Compound; Case; Theory; Remark; Total electron-impact ionization cross section at 10 eV [Å²]; Total electron-impact ionization cross section at 12 eV [Å²]; Total electron-impact ionization cross section at 15 eV [Å²]; Total electron-impact ionization cross section at 20 eV [Å²]; Total electron-impact ionization cross section at 30 eV [Å²]; Total electron-impact ionization cross section at 50 eV [Å²]
gaseous CCl2BrI; name: bromodichloroiodomethane; binary-encounter-Bethe (BEB) theory on Hartree-Fock orbitals with an ωB97M-V threshold; not checked against measurements; 0.0566; 0.774; 3.11; 7.07; 12.2; 15.9
gaseous Cr(OH)2; name: dihydroxochromium; binary-encounter-Bethe (BEB) theory on Hartree-Fock orbitals with an ωB97M-V threshold; "not checked against measurements; Hartree-Fock's electronic state may differ from DFT's"; 0.0665; 0.161; 0.759; 2.12; 4.19; 6.14
gaseous TeH(OMe); name: hydrido(methoxo)tellurium; binary-encounter-Bethe (BEB) theory on Hartree-Fock orbitals with an ωB97M-V threshold; not checked against measurements; 0.391; 0.981; 2.16; 4.16; 6.99; 9.12
gaseous GaPhCl2; name: dichloro(phenyl)gallium; binary-encounter-Bethe (BEB) theory on Hartree-Fock orbitals with an ωB97M-V threshold; not checked against measurements; 0.0949; 0.743; 2.83; 7.30; 13.7; 19.2
gaseous TiCl3(SMe); name: trichloro(methanethiolato)titanium; binary-encounter-Bethe (BEB) theory on Hartree-Fock orbitals with an ωB97M-V threshold; "not checked against measurements; Hartree-Fock's electronic state may differ from DFT's"; 0.0444; 0.395; 1.98; 6.37; 12.2; 16.9
gaseous Te2; name: ditellurium; binary-encounter-Bethe (BEB) theory on Hartree-Fock orbitals with an ωB97M-V threshold; "not checked against measurements; its ionization threshold is unsure"; 1.36; 3.01; 5.48; 8.21; 10.9; 11.7
gaseous PEt3; name: triethylphosphine; binary-encounter-Bethe (BEB) theory on Hartree-Fock orbitals with an ωB97M-V threshold; not checked against measurements; 0.490; 1.11; 2.85; 7.29; 13.9; 19.2
gaseous SeMe(NHMe); name: methyl(methylamido)selenium; binary-encounter-Bethe (BEB) theory on Hartree-Fock orbitals with an ωB97M-V threshold; not checked against measurements; 0.420; 1.14; 2.43; 5.04; 8.79; 11.8
gaseous CrOCl; name: chlorooxochromium; binary-encounter-Bethe (BEB) theory on Hartree-Fock orbitals with an ωB97M-V threshold; "not checked against measurements; its ionization threshold is unsure; Hartree-Fock's electronic state may differ from DFT's"; 0.0193; 0.109; 0.921; 2.56; 4.83; 6.80
gaseous SnHBr; name: bromohydridotin; binary-encounter-Bethe (BEB) theory on Hartree-Fock orbitals with an ωB97M-V threshold; not checked against measurements; 0.223; 0.985; 2.80; 5.21; 7.79; 9.12
gaseous TeH; name: tellurium monohydride; binary-encounter-Bethe (BEB) theory on Hartree-Fock orbitals with an ωB97M-V threshold; not checked against measurements; 0.265; 0.974; 2.16; 3.65; 5.22; 5.90
gaseous TeCl(SMe); name: chloro(methanethiolato)tellurium; binary-encounter-Bethe (BEB) theory on Hartree-Fock orbitals with an ωB97M-V threshold; not checked against measurements; 0.409; 1.33; 3.31; 6.78; 11.2; 14.2
gaseous Zr(OiPr)4; name: tetraisopropoxozirconium; binary-encounter-Bethe (BEB) theory on Hartree-Fock orbitals with an ωB97M-V threshold; "not checked against measurements; Hartree-Fock's electronic state may differ from DFT's"; 0.216; 0.984; 3.80; 12.3; 25.8; 37.9
gaseous C2H3; name: vinyl radical; binary-encounter-Bethe (BEB) theory on Hartree-Fock orbitals with an ωB97M-V threshold; not checked against measurements; 0.0894; 0.458; 1.05; 2.06; 3.64; 4.91
gaseous SnHI; name: hydridoiodotin; binary-encounter-Bethe (BEB) theory on Hartree-Fock orbitals with an ωB97M-V threshold; not checked against measurements; 0.351; 1.73; 3.95; 6.67; 9.46; 10.6
gaseous WCl5(SMe); name: pentachloro(methanethiolato)tungsten; binary-encounter-Bethe (BEB) theory on Hartree-Fock orbitals with an ωB97M-V threshold; "not checked against measurements; Hartree-Fock's electronic state may differ from DFT's"; 0.0764; 0.467; 2.86; 8.75; 16.9; 23.6
gaseous WF2Cl; name: chlorodifluorotungsten; binary-encounter-Bethe (BEB) theory on Hartree-Fock orbitals with an ωB97M-V threshold; "not checked against measurements; Hartree-Fock's electronic state may differ from DFT's"; 0.0819; 0.283; 0.926; 2.62; 5.47; 8.03
gaseous BH2(SiMe3); name: (trimethylsilyl)borane; binary-encounter-Bethe (BEB) theory on Hartree-Fock orbitals with an ωB97M-V threshold; not checked against measurements; 0.0448; 0.463; 1.76; 5.37; 10.4; 14.2
gaseous TeMe(NCO); name: (isocyanato)(methyl)tellurium; binary-encounter-Bethe (BEB) theory on Hartree-Fock orbitals with an ωB97M-V threshold; not checked against measurements; 0.493; 1.12; 2.33; 4.59; 8.11; 11.0
gaseous OsH2; name: osmium dihydride; binary-encounter-Bethe (BEB) theory on Hartree-Fock orbitals with an ωB97M-V threshold; "not checked against measurements; Hartree-Fock's electronic state may differ from DFT's"; 0.169; 0.728; 2.07; 3.97; 6.12; 7.47
gaseous acnac; name: the neutral radical of the 4-methylamino-3-penten-2-onato ligand; binary-encounter-Bethe (BEB) theory on Hartree-Fock orbitals with an ωB97M-V threshold; not checked against measurements; 0.111; 0.416; 1.42; 4.58; 10.0; 15.0
gaseous RuCl3(NH2); name: amidotrichlororuthenium; binary-encounter-Bethe (BEB) theory on Hartree-Fock orbitals with an ωB97M-V threshold; "not checked against measurements; Hartree-Fock's electronic state may differ from DFT's"; 0.102; 0.421; 2.05; 5.70; 10.7; 15.0
gaseous CH3CF=CH2; name: 2-fluoropropene; binary-encounter-Bethe (BEB) theory on Hartree-Fock orbitals with an ωB97M-V threshold; not checked against measurements; 0.0264; 0.301; 0.698; 2.01; 4.50; 6.91
gaseous In(OiPr)3; name: triisopropoxoindium; binary-encounter-Bethe (BEB) theory on Hartree-Fock orbitals with an ωB97M-V threshold; not checked against measurements; 0.241; 1.15; 3.38; 9.89; 20.1; 29.5
gaseous GeH3(tBu); name: (tert-butyl)germane; binary-encounter-Bethe (BEB) theory on Hartree-Fock orbitals with an ωB97M-V threshold; not checked against measurements; 0.0467; 0.368; 1.77; 5.26; 10.4; 14.4
gaseous Pd(CO)3; name: tricarbonylpalladium; binary-encounter-Bethe (BEB) theory on Hartree-Fock orbitals with an ωB97M-V threshold; "not checked against measurements; Hartree-Fock's electronic state may differ from DFT's"; 0.187; 0.666; 1.69; 3.60; 7.58; 11.4
gaseous TiFCl2; name: dichlorofluorotitanium; binary-encounter-Bethe (BEB) theory on Hartree-Fock orbitals with an ωB97M-V threshold; "not checked against measurements; Hartree-Fock's electronic state may differ from DFT's"; 0.0689; 0.424; 1.41; 3.76; 6.96; 9.59
gaseous InMe2(dmp); name: (3-dimethylaminopropyl)dimethylindium (DADI); binary-encounter-Bethe (BEB) theory on Hartree-Fock orbitals with an ωB97M-V threshold; not checked against measurements; 0.561; 1.44; 3.55; 8.88; 16.8; 23.8
gaseous SnMe(OMe); name: methoxo(methyl)tin; binary-encounter-Bethe (BEB) theory on Hartree-Fock orbitals with an ωB97M-V threshold; not checked against measurements; 0.437; 1.03; 2.23; 4.80; 8.33; 11.0
gaseous GeH3(NHtBu); name: (tert-butylamino)germane; binary-encounter-Bethe (BEB) theory on Hartree-Fock orbitals with an ωB97M-V threshold; not checked against measurements; 0.236; 0.565; 2.01; 5.85; 11.6; 16.2
gaseous GaCpCl2; name: dichloro(cyclopentadienyl)gallium; binary-encounter-Bethe (BEB) theory on Hartree-Fock orbitals with an ωB97M-V threshold; not checked against measurements; 0.184; 0.828; 2.74; 6.89; 12.8; 17.8
gaseous POI; name: iodooxophosphorus; binary-encounter-Bethe (BEB) theory on Hartree-Fock orbitals with an ωB97M-V threshold; not checked against measurements; 0.000717; 0.718; 2.07; 4.22; 6.99; 8.91